DFT results

According to AM05, IrSi2 (space group Fm-3m) has a D(E) averaged from about 0.2 eV below to about 0.2 eV above EF of 0.345 states/eV per atom and an average band velocity magnitude at EF of 8.200 10⁵ m/s.
According to DFT-PBE, FeNbO2S2 (space group Pm, monoclinic) (at 8 GPa) has a magnetization M of 0.17 μB/atom.
At the GFN1-xTB (tight binding) level, boron phosphide (space group P6_3/mmc, hexagonal) (-0.5% uniaxial strain along [1-100]) shows a strain energy per atom of 0.436 meV/atom and a uniaxial stress (+ tensile, − compressive) of -1.788 GPa.
According to DFT-PBE, orthorhombic yttrium chromite (spins ferromagnetic) has a V/N of 11.2 Å^3/atom.
According to PET-OMat-S (machine-learned potential), TlGa2AlP4 (space group Cm) (at 1.5 GPa) has a V/N of 22.0 Å^3/atom.
According to MS2, CdHgBiCl (space group P3m1, trigonal) (at 0.5 GPa) has a D(E) averaged from about 0.2 eV below to about 0.2 eV above EF of 0.258 states/eV per atom.
At the RPBE level, BaMnPb2 (space group I4/mmm, tetragonal) shows a magnetization M of 0.00 μB/atom.
According to PBE+D3(BJ), platinum disulfide (space group P-3m1, trigonal) (+1.6% uniaxial strain along [1-100]) has a strain energy per atom of 2.371 meV/atom and a uniaxial stress (+ tensile, − compressive) of 2.813 GPa.
According to DFT-PBE, iron monoboride (space group Pnma, orthorhombic) has a magnetization M of 0.56 μB/atom. As measured, it has a saturation moment per atom of 0.56 μB (FeB type, bulk magnetic measurements).
According to DFT-PBEsol, TaNbN2 (space group P-6m2) has a lowest optical-branch frequency at the BZ center (negative for an imaginary mode) of 151.4 cm^-1.
According to HSE06@PBE, MgZn2Te3 (space group P3m1, trigonal) (at 2 GPa) has a theoretical band-gap energy of 2.21 eV.
According to PET-OMat-S (machine-learned potential), MgAl (space group R-3m, rhombohedral) (-3% uniaxial strain along [1-100]) has a strain energy per atom of 4.449 meV/atom and a uniaxial stress (+ tensile, − compressive) of -2.428 GPa.
At the DFT (LDA) level, HgZn2O3 (space group P3m1, trigonal) (remark: doubtful: it includes the strain energy of another functional's geometry) shows a formation energy per atom of -1.18 eV/atom.
According to DFT-r2SCAN, Ba2ZrPbO6 (space group I4/m) has a lattice parameter a of 5.984 angstrom, a lattice parameter c of 8.522 angstrom, a calculated density of 7.282 g/cm^3 and a mean distance to the closest neighbouring atom of 2.247 angstrom.
According to PBE+D3(BJ), In3GaTe2Se2 (space group P3m1) has a formation energy per atom of -0.38 eV/atom.
According to HSE06@PBE, Zn2GeP2Br2 (space group C2, monoclinic) has a theoretical band-gap energy of 1.22 eV.